Computed values

We ran PBEsol on Ba₆Tc₂N₆O (R3̄) (remark: without LO-TO splitting) and found that its top zone-centre optical mode is 819 1/cm.
We ran PBEsol on Co₄PtNi₃ (C2/m) (-0.75% (100) biaxial strain) and found that its computed bandgap energy is 0.00 eV.